Computed values

| Crystal | Symmetry | Case | Functional | Remark | Result |
|---|---|---|---|---|---|
| CH2OH adsorbed on the (10-15) face of ruthenium with an existing adlayer of 1.8 EtCp/nm² | - | supercell area of 1.69 nm² | rev-vdW-DF2 | this method missed its lab check on clean surfaces | formation energy (against CH4(g), H2O(g) and H2(g)) 0.66 eV |
| amorphous indium gallium zinc oxide with an atomic ratio of In:Ga:Zn = 2:1:1 | - | O atom (bonded to 2 In, 1 Ga and 1 Zn; 3.45 Å from the defect) at an O vacancy with one H 2.6 Å away (charge -1; as H on metal; the missing O was bonded to 2 In and 2 Zn; the metals nearest to the vacant site are Zn at 1.6 Å, In at 1.9 Å, In at 2.1 Å, Zn at 2.5 Å and Zn at 3.5 Å) | DFT-r2SCAN | such values missed their lab check; a learned potential made the glass; metals trap two of the electrons, and in HSE06 such forms are almost never as stable as charge +1 | quadrupole coupling C_Q of ¹⁷O 1.42 MHz; field-gradient asymmetry η 0.88 |
| uncovered (111) face of aluminum | - | band of the Al-Mo stretch of Mo bonded to four Al and four Cl (mixed with the motion of the slab's own bonds; Al-Cl stretch of Cl bonded to Al and Mo; one mode per cell) at the reacting site after the step MoCl5 → MoCl4* + Cl*, 1.1 nm² surface cell | r2SCAN+rVV10 | such values missed their lab check in r2SCAN+rVV10; the product may have lower forms | harmonic wavenumber 337 cm-1 |
| CeO2 | Fm-3m | fluorite structure, (001)[100] shear, other stress components relaxed | HSE06 on r2SCAN geometries | the same calculation in r2SCAN missed its lab check; in r2SCAN an instability sets in before the peak | ideal shear strength (estimated at r2SCAN's peak strain) 16.7 GPa |
| HfO2 | - | recoiling O atom, monoclinic baddeleyite structure, axes a < b < c, β = 99°, bonded to 4 Hf, 192-atom cell at 0 K, kicked along [-0.2 -0.29 -1], 33° from pointing at a bonded neighbour, on a line that passes 0.9 Å from the O atom 2.5 Å ahead | r2SCAN molecular dynamics | this method missed its lab check in oxides; from the kinematics of one head-on collision with a free atom | minimum H ion energy to give the threshold recoil (for any lasting damage) 184 eV; minimum He ion energy to give the threshold recoil (for any lasting damage) 64.0 eV; minimum B ion energy to give the threshold recoil (for any lasting damage) 42.6 eV; minimum F ion energy to give the threshold recoil (for any lasting damage) 41.3 eV; minimum Ar ion energy to give the threshold recoil (for any lasting damage) 50.2 eV; minimum As ion energy to give the threshold recoil (for any lasting damage) 70.7 eV |
| gaseous GaCl3(C2H4) | - | name: trichloro(ethylene)gallium | binary-encounter-Bethe (BEB) theory on G0W0 levels//ωB97X-D3(BJ) | not checked against measurements | total electron-impact ionization cross section at 12 eV 0.183 Å²; total electron-impact ionization cross section at 15 eV 2.42 Å²; total electron-impact ionization cross section at 20 eV 6.65 Å²; total electron-impact ionization cross section at 30 eV 12.4 Å²; total electron-impact ionization cross section at 50 eV 17.0 Å²; total electron-impact ionization cross section at 70 eV 17.9 Å² |
| amorphous In-Zn oxide (In:Zn = 5:1) | - | In atom (neighbours O at 2.12, 2.17, 2.18, 2.26 and 2.31 Å; H at 1.94 Å; nearest metal Zn at 3.22 Å; 1.94 Å from the defect) at interstitial H (charge -1; as H on metal; nearest metals In at 1.9 Å, In at 2.0 Å, In at 2.9 Å, In at 3.1 Å and In at 3.3 Å) | DFT-r2SCAN | not checked against measurements; a learned potential made the glass; usually not the lowest form at this charge; includes a lasting rearrangement of the glass; without the cell's charged background, about 0.2 eV higher per unit of positive charge; with the core hole its sign may differ | initial-state In 1s binding-energy shift (relative to its element's mean in the defect-free film) 0.28 eV; initial-state In 1s binding-energy shift (relative to the same atom without the defect) 0.16 eV |
| a-SiOₓ, x = 1.5, with a single Ti interstitial | - | total charge +3, E_F halfway between the band edges, sample mean over cells with the metal at each cell's lowest-energy site | r2SCAN+rVV10 on r2SCAN geometries | not checked against measurements; the glass is a bond-switching model; the glass settled further in some cells | solution energy (against bulk Ti) 5.39 eV; solution energy (against a free Ti atom) 0.51 eV |